Within r²SCAN+U, Cu5FeGa6O13 (#187) is found to have a volume of 11.0 Å³/atom.
Within r²SCAN+rVV10, KZnC13NF4 (#1) (spin polarization neglected) is found to have a volume of 13.2 Å³/atom.
Within r²SCAN+rVV10, FeSc2TaS6 (I-4m2) is found to have a volume of 20.2 Å³/atom.
Within r2SCAN, Zr2TiN4 (#122) is found to have a volume of 10.7 Å³/atom.
triclinic bismuth nickelate was studied in r²SCAN+U, where its volume equals 11.8 Å³/atom.
Within r²SCAN+rVV10, Ta37Si13 (#35) (spin polarization neglected) is found to have a volume of 16.5 Å³/atom.
Within r2SCAN, K2Cd4MnO4(ClO4)(OH)8 (#1) is found to have a volume of 12.8 Å³/atom.
Within r2SCAN, barium monoferrite (BaFe2S4) is found to have a volume of 23.0 Å³/atom.
Within PBEsol, ZrFe4Si2 (#136) is found to have a volume of 12.3 Å³/atom.
Within r2SCAN, MgIn2Ga (#160) is found to have a volume of 24.3 Å³/atom.
Within r²SCAN+rVV10, TiSeF8 (#14) is found to have a volume of 13.7 Å³/atom.
Within r2SCAN, Sc3Nb2Fe8Zn2 (#82) is found to have a volume of 14.5 Å³/atom.
NiP2Se7 (#2) was studied in r²SCAN+rVV10, where its volume equals 26.2 Å³/atom.
Within HSE06, BaSrAlTaO6 (F-43m) is found to have a volume of 12.2 Å³/atom.
Within r²SCAN+U, SrFe2O5 (#55) is found to have a volume of 12.0 Å³/atom.
Ba2MoN2 (#129) was studied in r2SCAN, where its volume equals 28.3 Å³/atom.